formula; symmetry; system; functional; result
SrCa2Ga4; Immm; +3.6% biaxial strain in the (001) plane; MS-PBEl; "electronic DOS in a window of about ±0.2 eV centered on the Fermi energy 0.573 states/eV per atom; strain energy 18.43 meV atom⁻¹; avg. in-plane stress (+ = tension) 2.657 GPa"
WNbS4; P-6m2; -; DFT-LDA; electronic DOS in a window of about ±0.2 eV centered on the Fermi energy 0.449 states/eV per atom
hafnium niobium vanadium carbide HfNbV2C4; Cmmm; -; TM; electronic DOS in a window of about ±0.2 eV centered on the Fermi energy 0.505 states/eV per atom
copper palladium arsenide CuPdAs; F-43m; -; PBEsol+SOC; electronic DOS in a window of about ±0.2 eV centered on the Fermi energy 0.518 states/eV per atom